Simulation summary

Formula & Functional & Remark & Segregation energy relative to the most stable site in bulk Au (negative = favourable) [eV] \\
\hline
C transport along the Σ7 symmetric tilt grain boundary of fcc Au (boundary plane (321), tilt axis [-111]) & r2SCAN & this method missed its lab check & -0.76 \\